DFT results

amorphous SiO2 with 4.1 Si-CH3 per nm², etch step (*O)3Si(CH3) + HF(g) → (*O)2SiF(CH3) + *OH (HF breaking the Si-O back bond), at the Si that starts bonded to O at 1.61, O at 1.64, O at 1.66 and C at 1.84 Å, whose 1.66 Å bond breaks, 1.45 nm² cell
functional: RPBE//r2SCAN+rVV10
remark: r2SCAN+rVV10 missed its lab check on barriers; may include the release of crowding strain; one patch of a glass that a learned potential made; one site of one small amorphous model
activation energy from the adsorbed state: 1.36 eV
ΔETS vs. isolated reactants: 1.14 eV
reverse barrier: 2.84 eV

hydrogen-terminated silicon (110) surface with one H atom on each topmost Si, reaction Si-H* + SnCl4 → Si-SnCl3* + HCl, 1.25 nm² surface unit cell
functional: HSE06-D3(BJ)//r2SCAN+rVV10
remark: r2SCAN+rVV10 missed its lab check on barriers
activation barrier from the adsorbed state: 1.84 eV
saddle-point energy relative to the isolated reactants: 1.36 eV